Co3AlSi5 (space group Imm2), double counting: fixed, bands: r2scan, kelvin: 600, wavelength: 5000
functional: r2SCAN+DMFT at 600 K with a fixed double counting
paramagnet's gap in DMFT's optics: 0.0 eV
reflectance at 5000 nm by DMFT: 96 %
absorption coefficient at 5000 nm by DMFT: 61.6 per μm
weight of the conductivity under 0.5 eV by DMFT, as a share of the bands': 95 %
solar absorptance of a flat surface by DMFT: 40 %
daylight transmittance of a metal's 10 nm film by DMFT: 46 %

ε-TiO, double counting: following, kelvin: 600, wavelength: 365
functional: r2SCAN+DMFT at 600 K with no U on the anions
paramagnet's gap in DMFT's optics: 0.0 eV
reflectance at 365 nm by DMFT: 62 %
absorption coefficient at 365 nm by DMFT: 90.6 per μm
weight of the conductivity under 0.5 eV by DMFT, as a share of the bands': 83 %
solar absorptance of a metal's flat surface by DMFT: 45 %
daylight transmittance of a metal's 10 nm film by DMFT: 20 %